Computed values

r2SCAN run on tetragonal GeK2MgS4 (#121) finished: B0 = 29 GPa
PBEsol run on monoclinic AgIn6Ni4Pd (#10) finished: atomic volume = 18 Å3/atom
PBEsol run on orthorhombic Al4CuRh3 (#47) finished: electronic density of states near the Fermi level (within about 0.2 eV) = 0.390 states/eV per atom
BEEF-vdW run on SrYMg4Pt2 (Amm2), +1% uniaxial strain along [100] finished: electronic density of states near the Fermi level (within about 0.2 eV) = 0.580 states/eV per atom
PBEsol run on HfSiCSn (Pmm2) finished: ΔHf = 0.6 eV atom⁻¹
LDA run on Hf2TiSiO8 (Cmm2), -3% biaxial strain in the (001) plane, other dimensions held finished: CBM effective mass = 1.47 mₑ
CHGNet 0.3.0 (machine-learned potential) run on rhombohedral Co2ILiO6 (#146), -0.75% equibiaxial strain in (10-10) (remark: doubtful: the cells may differ in a second way, such as a distortion that only some of them made, so their differences needn't come from the stated change) finished: atomic volume = 10 Å3/atom
HISS run on orthorhombic CoCu3 (#63), ↑↓↑↓ spin order finished: calculated bandgap = 0.0 eV
PBEsol run on tetragonal AuSnZn2 (#123) finished: elastic constant C44 = -4.20 GPa
r2SCAN run on tetragonal AgClRaS (#129) finished: mass per unit volume = 6.216 g/cm^3, mean NN distance = 2.920 Å, length of lattice vector a = 4.666 Å, lattice constant c = 9.849 Å, average distance from the Cl site to its 8 nearest neighbors = 3.214 Å
HSE06 run on trigonal Cl3CsNa2 (#164) finished: atomic volume = 28 Å3/atom
PBEsol run on monoclinic HNaSn (#11) (remark: without LO-TO splitting) finished: highest phonon wavenumber at q = 0 (without LO–TO splitting) = 1368 cm^-1